## aqueous [NbO(OH)2(H2O)3]⁺, distorted octahedral, singlet
ωB97M-V/SMD//B3LYP-D4 with no outer waters results
niobium–oxo Wiberg bond order (WBO): 1.90
minimum niobium–hydroxide Wiberg bond index: 0.91
maximum Nb–OH Wiberg bond index: 0.92
minimum Nb–water Wiberg bond order: 0.21
maximum Nb–OH₂ Wiberg bond index: 0.30

## [NbO(OH)₃(H₂O)₂] in water, distorted octahedral singlet complex
ωB97M-V/SMD//B3LYP-D4 with no outer waters results
niobium–oxo Wiberg bond order (WBO): 1.81
minimum niobium–hydroxide Wiberg bond index: 0.74
maximum Nb–OH Wiberg bond index: 0.82
minimum Nb–water Wiberg bond order: 0.17
maximum Nb–OH₂ Wiberg bond index: 0.26

## [NbO(OH)₄(H₂O)]- in aqueous media, distorted octahedral singlet complex
ωB97M-V/SMD//B3LYP-D4 with no outer waters results
niobium–oxo Wiberg bond order (WBO): 1.69
minimum niobium–hydroxide Wiberg bond index: 0.62
maximum Nb–OH Wiberg bond index: 0.77
Nb–OH₂ bond order (Wiberg): 0.13